PET-OMat-S (machine-learned potential) run on orthorhombic Ir2Rh4Al3Ge3 (space group Pmmm, no. 47) finished: formation enthalpy = -0.6 eV atom⁻¹
r2SCAN+rVV10 run on Ca2CoO2Cl2 (space group I4/mmm) finished: density = 3.640 g/cm3, average nearest-neighbor distance = 2.295 angstrom, a-axis length = 3.905 angstrom, c = 14.48 angstrom, average Ca-site bond length (4 nearest neighbors) = 2.476 angstrom
PBEsol run on rhombohedral Na2ZnSnCl6 (space group R3, no. 146) finished: density = 3.021 g/cm3, average nearest-neighbor distance = 2.545 angstrom, a-axis length = 6.814 angstrom, c = 18.16 angstrom, average Zn-site bond length (6 nearest neighbors) = 2.468 angstrom
TASK run on orthorhombic In4BP3As2 (space group Imm2, no. 44) finished: hole effective mass (harmonic mean over directions) = 0.172 m0